HSE06 run on Cd2 O3 Zn1 [Imm2, no. 44] finished: computed band gap = 1.3 eV
r2SCANh run on Mn2 P2 Sr1 [I4/mmm, no. 139] finished: mean atomic volume = 20 Å^3/atom
r2SCAN+D4 run on antimony sulfide [R-3m, no. 166] finished: exfoliation energy normalised by in-plane area = 15.2 meV Å⁻², exfoliation energy per unit area without the van der Waals term = 3.61 meV Å⁻²
r2SCAN+rVV10, against HSE06's band edges run on ordered Mg0.25Hg0.25Zn0.5Se [I-42m, no. 121], Ni_i center finished: donor CTL below the CB minimum = 0.69 eV, trap depth of the deepest defect level, relative to the nearest band edge = 0.69 eV